Computed values

Compound  Symmetry  Method  Remark  Result
C14H13NOS  P21, No. 4  r2SCAN+rVV10  -  electron density-of-states effective mass 13 mₑ; effective density of states for electrons at room temperature 1.2e+21 cm⁻³; gap to the next-higher conduction band 0.00 eV; mh 10 mₑ; hole DOS mass mdh 7.7 mₑ; VB effective density of states at room temperature 5.4e+20 cm⁻³
F1 O3 P1 Sr1  P21/c, No. 14  r2SCAN meta-GGA  -  formation energy from the elements -3.1 eV/atom
As1 Na1 O8 V2  C2/m, No. 12  r2SCAN meta-GGA  -  CBM effective mass 2.80 mₑ
Mn3 O6 Pa1  P1, No. 1  r2SCAN+U  -  formation energy from the elements -2.6 eV/atom
Ca2 Mg1 Pb1 Te4  P2/m, No. 10  r2SCAN shifted to the HSE06 gap with spin–orbit coupling  -  refractive index n at 3° from [100] (λ = 589 nm) 3.34; index of refraction at 589 nm almost perpendicular to the ab-plane 3.52; n (E ∥ b, λ = 589 nm) 3.70
C1 Si3 Ti5  P63/mcm, No. 193  r2SCAN meta-GGA  -  mean Bader basin volume V_Bader of Ti 9.9 Å3; mean Bader basin volume V_Bader of Si 20.9 Å3; mean Bader basin volume V_Bader of C 11.8 Å3
Bi2 Cl7 Tl1  P-1, No. 2  r2SCAN+rVV10  -  rigidity modulus 8.7 GPa; elastic modulus 22.8 GPa; ν 0.31; D_calc 5.07 g/cm3; bulk modulus 19.9 GPa; A^U 0.91
Ag1 In1 Zr2  I4/mmm, No. 139  r2SCAN meta-GGA  -  In 5p electron count per atom (filled states) 2.6; occupied In 5p band center relative to the Fermi level -2.39 eV
As2 In1 Te3 Y6  C2/m, No. 12  r2SCAN+rVV10  metallic, and in good metals electrons carry most of the heat  bulk-to-shear modulus ratio 1.67; vl 4.53 km/s; shear sound velocity 2.61 km/s; average speed of sound 2.90 km/s; θD 285 K; minimum lattice thermal conductivity 0.59 W/m-K
Ac1 Fe1 O6 Pt1  P312, No. 149  r2SCAN+U  -  cell volume per atom 14 Å³/atom
Ta2V3P2  C2/m  r2SCAN meta-GGA  -  Ta 5d electron count per atom (filled states) 4.2; occupied Ta 5d band center relative to the Fermi level -2.72 eV; V 3d electron count per atom (filled states) 4.1; occupied V 3d band center relative to the Fermi level -2.06 eV; P 3p electron count per atom (filled states) 3.6; occupied P 3p band center relative to the Fermi level -5.38 eV
Ni1 Pd1 Sc1 Sn1  F-43m, No. 216  r2SCAN meta-GGA  -  Sc 3d contribution to N(EF) in states per eV per Sc atom 0.50; Ni 3d contribution to N(EF) in states per eV per Ni atom 0.60; Pd 4d contribution to N(EF) in states per eV per Pd atom 0.25; Sn 5s contribution to N(EF) in states per eV per Sn atom 0.032; Sn 5p contribution to N(EF) in states per eV per Sn atom 0.42